DFT-HSE06 run on SrMgAu5 [I-4m2], (100) surface, 14.3 Å film finished: workfunction = 4.31 eV
DFT-r2SCAN run on Hf5S7Se3, Br substituting for S (site 6 of 7) in a sheet, 1 in 14 (remark: doubtful) finished: workfunction = 4.85 eV
HISS+SOC run on MgLaPd2Ge2, slab model of the (10-10) surface, thickness t ≈ 8 Å (ordered-cell indices), Ag substitution at the outermost Pd sites finished: workfunction = 4.45 eV
HSE12 run on Ta2NbW3(010) [Cmmm, orthorhombic], t_film = 6.8 Å finished: workfunction = 4.92 eV